First-principles data

With DD-PBE0 on HSE06 geometries, we obtain for the Pd<sub>Ga</sub> defect in α-gallium(III) nitride (charge +1, spin 1, about C3v symmetry, nucleus: Ga with 4 N at 1.93 to 2.00 Å, 3.23 Å from the atom with the most spin, mean of 3 alike) (remark: the isotropic part lacks core polarization) a ⁶⁹Ga isotropic hyperfine coupling of 7.19 MHz and an axial hyperfine coupling constant b of ⁶⁹Ga (with A∥ = a + 2b) of 1.29 MHz.